Simulation summary

According to DFT (PBE), the (100) surface of orthorhombic MnP (Pnma) (5.2 Å film) has an E_vac − EF of 4.83 eV.

According to DFT (PBE), a sheet of Hf3ZrS8 (remark: doubtful) has an average electron effective mass of 0.47 m_e.

At the DFT (PBEsol) level, a neutral Ge vacancy in Ge1 O6 Si2 (C2) (36 atoms/cell) shows a total magnetic moment per cell of 4 μ_B.

According to PET-MAD-S 1.6 (machine-learned potential), the (110) Pb5 S4 Se1 surface (I4/mmm) (5.9 Å slab) has a γ_surf of 0.14 J m-2.

Measurements on O1 Zn1 (P63mc) find an electron affinity of 4.3 eV (quoted as conduction band energy). At the DFT (r2SCAN) level, the (110) O1 Zn1 surface (P4₂/mnm) (17.6 Å slab) shows a CBM depth below vacuum of 4.72 eV.

According to DFT (PBEsol), the (112̄0) Cu1 O2 Ti1 surface (R3̄m) (8.7 Å slab) has an E_vac − EF of 3.32 eV.

At the DFT (PBEsol) level, the (110) N1 Nb1 surface (I4₁md) (6.1 Å slab) shows a γ_surf of 3.10 J m-2.

At the DFT (PBEsol) level, C1 N1 Ta1 W1 (Pmm2) (ε_biaxial = -2%, strain plane (001) in the ordered-cell basis) shows a density of states within about 0.4 eV of the Fermi energy of 0.108 states/eV per atom.